Formula, Symmetry, Theory, Remark, Enthalpy of formation [eV atom⁻¹]
SnGe₂SiO₈, C2/m, DFT (LDA), doubtful: it includes the strain energy of another functional's geometry, -2.2
SrZnOTe, Cmcm, DFT-PBEsol, -, -1.4
TiNbB₄, P6/mmm, PET-OMAD-S (machine-learned potential), -, -1.0
Cs5Cl3Br2, Immm, optB88-vdW, -, -2.4
Rb₂CuNiF₆, Fm3̄m, PBE+U, -, -2.5
Li₆S₂HBr, C2, optB88-vdW, doubtful: it includes the strain energy of another functional's geometry, -1.3
Sr₄ZrMn₃O₁₂, Cmmm, PBE+U, -, -2.8
niobium phosphide (NbP), Fm3̄m, DFT-r2SCAN, doubtful: it includes the strain energy of another functional's geometry, -0.7
SnAl₃, Cmmm, DFT-PBEsol, -, 0.1
BiRuO₃, R3c, SevenNet-l3i5 (machine-learned potential), -, -0.9
Li₂LuInO₄, I4̄m2, DFT-PBEsol, doubtful, -2.4
pyrochlore cadmium pyrotantalate, -, RPBE, doubtful: it includes the strain energy of another functional's geometry, -2.2
In₃Ga₄As₃Sb₄, R3m, DFT-PBE, -, -0.2
MnCoSn2, P2/m, DFT-PBE, doubtful: it includes the strain energy of another functional's geometry, 0.0
SnPb2CGe2, P3m1, r2SCAN+rVV10, doubtful: it includes the strain energy of another functional's geometry, 0.8
AlB₅N₆, R32, DFT (LDA), doubtful: it includes the strain energy of another functional's geometry, -1.4
HZO (HfZrO₄), R3̄m, DFT-PBE, doubtful: it includes the strain energy of another functional's geometry, -3.4
tin carbide (SnC), Cm, DFT-PBE, -, 0.9
CsCl-type LiAg, Pm-3m, SevenNet-0 (machine-learned potential), -, -0.2
gamma-Y2Si2O7, P21/c, DFT (LDA), doubtful: it includes the strain energy of another functional's geometry, -3.6
tungsten trisulfide (WS₃), P4/nmm, PET-OMat-S (machine-learned potential), doubtful: it includes the strain energy of another functional's geometry, -0.1
Ni₄GeSi, Pmmn, DFT-PBE, -, -0.4
In2Ga3P5, R3m, DFT-r2SCAN, -, -0.4
HfTi₃Si₄, Pmmm, DFT-PBEsol, -, -0.6